{"formula": "BiCaF6", "sg": "P3", "xc": "WC", "remark": "doubtful: the average over energy may be far from the value at the Fermi level itself, and can even change the other way", "density of states within about 0.4 eV of the Fermi level [states/eV per atom]": 0.307}
{"formula": "NbAl3", "sg": "Pm-3m", "xc": "rSCAN", "calculated band gap [eV]": 0.00, "measured": "NbAl3 (tI8 (Al3Ti type), I4/mmm): band gap = 0 eV (a metal, no gap)"}
{"formula": "Ta2TiNb2C5", "sg": "R3m", "xc": "rSCAN", "density of states within about 0.2 eV of the Fermi level [states/eV per atom]": 0.297}
{"formula": "ZnSc2LaN", "sg": "P4/mmm", "xc": "PBEsol+U+D3(BJ)", "elastic constant C33 [GPa]": 216.1, "elastic constant C44 [GPa]": 44.27, "Poisson's ratio (Hill average)": 0.258, "longitudinal speed of sound in a polycrystal [km/s]": 5.604, "transverse speed of sound in a polycrystal [km/s]": 3.199, "elastic Debye temperature [K]": 398.4}
{"formula": "C4H6N6O3", "sg": "C2/c", "xc": "LDA", "remark": "doubtful", "hole mass (harmonic mean over directions) [m_e]": 3.850}
{"formula": "Sn2Cu2PtCoZr2", "sg": "P-4m2", "xc": "HSE06", "density of states within about 0.2 eV of the Fermi level [states/eV per atom]": 0.223, "shear modulus (Hill average) [GPa]": 45.84, "Young's modulus (Hill average) [GPa]": 125.2, "elastic constant C11 [GPa]": 237.1, "elastic constant C12 [GPa]": 87.80, "elastic constant C13 [GPa]": 140.7}
{"formula": "SnHgCuAgTe4", "sg": "I-4", "xc": "SevenNet-0 (machine-learned potential)", "lowest optical phonon at the zone centre (negative if imaginary) [cm⁻¹]": 32.04}
{"formula": "MoTiN2", "sg": "Pmm2", "xc": "PET-MAD-S 1.6 (machine-learned potential)", "bulk modulus [GPa]": 250}